First-principles data

Mg₂ZnAs₂ in Ibam, +3% axial strain along [001] at fixed cross-section; DFT-HSE06 (remark: doubtful: the gap is so narrow that the bands may be crossed or inverted); calculated band gap 0.11 eV
NaAg3HfTe4 in P-43m, +1.6% uniaxial strain along [001]; PBEsol0; calculated band gap 2.93 eV
TaWAl₆ in C2/m; DFT-PBEsol; volume 15.3 Å³ per atom
Ba2IrZnS6 in Fm-3m; SCAN+rVV10; E_f -1.03 eV/atom
BaSrAg₂Au₂Sn₂Se₈ in P2, +2% biaxial strain parallel to (001), zero out-of-plane strain; DFT-r2SCAN; ΔE vs. the undeformed cell 5.104 meV atom⁻¹; mean in-plane stress σ∥ (positive = tensile) 1.452 GPa
InGa₂Se₃ in C2/m; r2SCAN+D3(BJ); theoretical density 5.178 g/cc; mean distance to the closest neighbouring atom 2.480 Å; a 16.87 Å; lattice constant b 3.835 Å; c lattice constant 10.08 Å; β (conventional cell) 105.0 deg
NaAlTe₂ in I4̄2d; DFT-r2SCAN; me* 0.23 m0
WPd₂NiGe₂ in P4̄m2; rSCAN; density of electronic states g(E) within roughly 0.2 eV on either side of the Fermi level 0.956 states/eV per atom
C4H9Cl2F3O3PSeSb in P21/c; r2SCAN+D3(BJ); E_f -0.66 eV/atom
SiSn in P6₃mc, +3% biaxial strain parallel to (0001), zero out-of-plane strain; GFN1-xTB (tight binding); lowest optical phonon frequency at Γ (imaginary shown as negative) 35.14 cm-1
CH₇P₇O₄ in Pc, -1% (100) biaxial strain; r2SCAN+D3(BJ)-ATM (remark: doubtful); directionally averaged hole effective mass (harmonic mean) 1.476 m0
V₄Ir₄Zn₃Cu in I4mm; DFT-PBEsol; volume 13.2 Å³ per atom
C6H2B2Cl2S4 in P-1, at 2 GPa; r2SCAN+D4; me* 1.24 m0
C6H10INO2 in P-1; HSE06+D3(BJ); calculated band gap 5.01 eV
FePt₃Ni₄ in Immm; PBEsol+DMFT; calculated band gap 0.00 eV
Zr₄PtCu in I422, -2% (100) biaxial strain; DFT-HSE06; density of electronic states g(E) within roughly 0.2 eV on either side of the Fermi level 0.719 states/eV per atom